First-principles data

Calculations on a Sn substitutional on Al in AlTiLa3S7 in P63 (1 in 4) with SevenNet-l3i5 (machine-learned potential) yield a substitution energy of 2.79 eV.
With PBEsol, we obtain for Cd substituting for Sn in alpha-SnS in Pnma (1 in 16) (remark: doubtful: it relaxed to a cell whose proportions differ from the given one's by over 8%) a substitution energy of 0.45 eV.
Calculations on a Se substitutional on Te in AlCsTe2 in C2/c (1 in 24) with HSE06 yield a substitution energy of -0.65 eV.
With r2SCAN, we obtain for a Ti substitutional on Fe in FeBe12 in I4/mmm (1 in 4) (remark: doubtful) a substitution energy of -2.28 eV.
With HSE06, we obtain for P substituting for O (next to 2 Ca, 1 La and 1 Nb) in Ca2LaNbO6 in R3 (1 in 18) a substitution energy of 6.12 eV.
With r2SCAN, we obtain for an Ag substitutional on Pt in Pt2IrTi in P4/mmm (1 in 16) a substitution energy of 1.59 eV.
With HSE06, we obtain for Ga substituting for In in BaCu3InS4 in Ama2 (1 in 4) (remark: doubtful: it includes the strain energy of another functional's geometry) a substitution energy of -0.38 eV.
With HSE06, we obtain for a Nb substitutional on Cr in chromium dinitride in P63/mmc (1 in 18) a substitution energy of -0.42 eV.
With GAM, we obtain for a Mn substitutional on Mg (site 1 of 2) in magnesium orthosilicate in P-3m1 (1 in 12) a substitution energy of 1.25 eV.
With r2SCAN+D3(BJ)-ATM, we obtain for an Ag substitutional on Rh in InCuPdRh in F-43m (1 in 8) (remark: doubtful) a substitution energy of 0.78 eV.
Calculations on an Ir substitutional on Ta in TaLaBa2O6 in R-3 (1 in 4) with r2SCAN+D3(BJ)-ATM yield a substitution energy of 8.52 eV.
With r2SCAN+SOC, we obtain for Zr substituting for Nb (site 2 of 2) in TaNb5Ir2 in P-4m2 (1 in 20) a substitution energy of 0.00 eV.
With PET-OMat-S (machine-learned potential), we obtain for an Au substitutional on Ni in HfNiP2 in P4/nmm (1 in 8) a substitution energy of 2.25 eV.
With PBEsol, we obtain for an Al substitutional on Bi in A15 BiNb3 (1 in 8) a substitution energy of -0.52 eV.
With LDA, we obtain for a Se substitutional on O (site 2 of 2) in fergusonite lanthanum niobate in C2/c (1 in 16) (remark: doubtful: it includes the strain energy of another functional's geometry) a substitution energy of 4.93 eV.
Calculations on a La substitutional on Ba in ZnPt3Ba2Si4 in C222 (1 in 6) with PBEsol yield a substitution energy of -1.44 eV.
With r2SCAN, we obtain for In substituting for Al in Ti3ZnAl in C2/c (1 in 6) a substitution energy of 0.34 eV.
Calculations on Pt substituting for Pd (next to 8 Pd and 4 Ta) in TaPd6Bi in P4/mmm (1 in 24) with optPBE-vdW (remark: doubtful: it includes the strain energy of another functional's geometry) yield a substitution energy of -0.30 eV.
With HSE06, we obtain for N substituting for O (next to 1 Hf and 1 Zr) in Ba3Hf2ZrO9 in P-3m1 (1 in 18) (remark: doubtful: it includes the strain energy of another functional's geometry) a substitution energy of 5.81 eV.
With PBEsol, we obtain for a Ga substitutional on In (site 1 of 2) in InKCl3 in R3 (1 in 8) a substitution energy of 0.23 eV.
With HSE06, we obtain for a Ti substitutional on Zr (14-fold site) in AlZr3N in Cmcm (1 in 18) a substitution energy of 0.44 eV.
Calculations on a Cu substitutional on Ge (4-fold site) in InIr4Sr2Ge3 in C222 (1 in 9) with LDA (remark: doubtful: it includes the strain energy of another functional's geometry) yield a substitution energy of 1.06 eV.
With PBEsol, we obtain for I substituting for Br (site 2 of 2) in Tl2InBiBr6 in R3 (1 in 18) a substitution energy of 0.35 eV.
With r2SCAN+rVV10, we obtain for a Se substitutional on Si in CdI2-type silicon disulfide (1 in 9) (remark: doubtful: it includes the strain energy of another functional's geometry) a substitution energy of 2.95 eV.